| Formula | System | Functional | Remark | Result |
|---|---|---|---|---|
| amorphous SiO₂ surface with an OH density of 4.1 nm⁻² | reaction O-H* + HfCpCl3 → O-Hf(C5H5)Cl2* + HCl (HfCpCl3 = trichloro(cyclopentadienyl)hafnium), surface cell area 1.45 nm², p = 10 Pa | transition-state theory on optB88-vdW//r2SCAN+rVV10 | not checked against measurements; one patch of a glass that a learned potential made; the slab has a lower form | Arrhenius activation energy for product desorption into the gas phase at 250 °C 0.31 eV; log10(k_des/s⁻¹) of the gaseous product at 250 °C 11.5 |
| amorphous Al2O3 with 7.2 OH per nm² | reaction O-H* + Si2H6 → O-SiH3* + SiH4, 1.11 nm² cell, gas at 10 Pa | transition-state theory on ωB97M-V//r2SCAN+rVV10 | not checked against measurements; one patch of a glass that a learned potential made; other bonds change too; the slab has a lower form | Arrhenius activation energy for product desorption into the gas phase at 250 °C 0.18 eV; log10(k_des/s⁻¹) of the gaseous product at 250 °C 11.9 |
| amorphous HfO₂ surface with an OH density of 6.7 nm⁻² | reaction O-H* + MoOF4 → O-MoOF3* + HF, surface cell area 1.19 nm², p = 10 Pa | transition-state theory on r2SCAN+rVV10 | not checked against measurements; one patch of a glass that a learned potential made | Arrhenius activation energy for product desorption into the gas phase at 250 °C 0.76 eV; log10 of the pre-exponential of the product desorption step in s⁻¹ at 250 °C 16.9; log10(k_des/s⁻¹) of the gaseous product at 250 °C 9.6 |
| amorphous Ta2O5 with 4.7 OH per nm², carrying the product of O-H* + Ru(dmbd)(CO)3 → O-Ru(CO)3(dmbd·H)* | reaction Ru(CO)3(dmbd·H)* + H2 → RuH(CO)3* + dmbd·H2, surface cell area 1.27 nm², p = 10 Pa | transition-state theory on r2SCAN+rVV10 | not checked against measurements; one patch of a glass that a learned potential made; the precursor's own reaction is doubtful; the slab has a lower form | Arrhenius activation energy for product desorption into the gas phase at 250 °C 0.89 eV; log10 of the pre-exponential of the product desorption step in s⁻¹ at 250 °C 18.1; log10(k_des/s⁻¹) of the gaseous product at 250 °C 9.5 |